Si diffusion along the coincidence interface between Rh (111) and the N-terminated (0001) face of WC-type TaN, periodic interface cell with 16:13 surface cells, 13.9° between the lattices, TaN strain 1.5% × 1.5% / PBEsol (remark: the same calculation in r2SCAN missed its lab check; an idealized interface) / energy of substitutional Si relative to the lowest-energy Si configuration there 0.00 eV / ΔE(Si_Rh–V_Rh) vs. the lowest-energy Si configuration there 0.36 eV